* GaKTe2 (I4/mcm): PET-MAD-S 1.6 (machine-learned potential) GH 14.01 GPa, isotropic Young's modulus in the Voigt–Reuss–Hill (VRH) scheme 34.37 GPa, C11 35.47 GPa, C12 13.80 GPa, C13 7.75 GPa, C33 61.72 GPa